Calculated properties

1. Pd₉Cu₂Bi [P4/mmm], neutral vacancy on the Pd sublattice (site 3 of 4), 24-site supercell, all Δμ = 0 relative to the elemental phases: HSE06 (remark: doubtful: it includes the strain energy of another functional's geometry) formation energy 1.3 eV